Simulation summary

Crystal, Space group, System, Functional, Result
Si2BP, "I-42d, tetragonal", wavelength: 213, HSE06 with independent particles, "α at 213 nm based on the HSE06 electronic structure 210.09 per μm; electronic dielectric constant ε∞ (HSE06, IPA) 9.15"
SrRhSb, "P2_1/c, monoclinic", -, DFT (r2SCAN), "E_surf for the lowest-energy termination of the most easily formed face 0.57 J m-2; Φ (lowest-energy face, lowest-energy termination) 2.83 eV"
AgZn2BO4, I-4, -, DFT (r2SCAN), magnetic moment per atom 0.00 Bohr magnetons per atom
AgCdGaTe3, "C222, orthorhombic", -, r2SCAN+rVV10, mass density 5.89 g/cm³; decomposition energy ΔEd (compound minus competing phases) 20 meV per atom; cohesive energy (E_coh) 2.86 eV per atom
BiAuO2, "C2/c, monoclinic", (010) surface plane, DFT (r2SCAN), specific surface energy 0.12 J m-2
AgCu2PSe4, I-42m, -, r2SCAN+rVV10, magnetic moment per atom 0.00 Bohr magnetons per atom
Ba(SCN)2, C2/c, -, "an estimate of Ce³⁺'s light (r2SCAN+U ΔSCF and a learned potential's force constants, scaled to measurement)", "estimated Eem (Ce³⁺, 5d→4f) 2.93 eV"
Mg2BiN, "Cmcm, orthorhombic", -, DFT (r2SCAN), enthalpy of formation -0.55 eV per atom
AlTaO4, "P2/c, monoclinic", (010) surface plane, DFT (r2SCAN), specific surface energy 1.17 J m-2
Sc16Cu32Ga15Ge, Im-3m, -, DFT (r2SCAN), G 40 GPa; elastic modulus (E) 107 GPa
Nd2SiS5, P21/c, -, "a calculation of effective masses (r2SCAN on HSE06's structure, without spin-orbit coupling)", energy separation between the highest and second-highest valence bands at the VBM k-point 0.19 eV
Nb3Mo7, "C2/m, monoclinic", (31-2) surface plane, r2SCAN+rVV10, electron work function 4.59 eV
OsIrAl2, "Fm-3m, cubic", -, DFT (r2SCAN), volume 13.4 Å^3/atom
Nb2O3, C2/c, (201) surface, DFT (r2SCAN), specific surface energy 1.70 J m-2
Cs2Zn3SnP4, "Ibam, orthorhombic", -, r2SCAN+rVV10, mass density 4.69 g/cm³; decomposition energy ΔEd (compound minus competing phases) 10 meV per atom; cohesive energy (E_coh) 2.86 eV per atom
Zr7TiO16, P1, -, hybrid DFT (HSE06), calculated bandgap energy 4.82 eV